DFT-r2SCAN run on Si3Ge (space group P-4m2) in which C replaces 0.521% of the Si atoms (1.9×10²⁰ cm⁻³), ordered alloy, periodic array of neutral dopants, site beside 4 Si, at the undoped r2SCAN lattice, site symmetry -42m (remark: not checked against measurements; another form is close in energy, and other methods may prefer it) finished: ⟨d_NN⟩ around C = 2.021 angstrom, displacement Δr of C relative to the host lattice site = 0.00 angstrom, average bond length of the replaced host atom before doping = 2.362 angstrom, average linear lattice strain if the cell were allowed to relax = -0.159 %, c-axis lattice strain upon cell relaxation = -0.153 %, eigenstrain perpendicular to the c axis = -0.163 %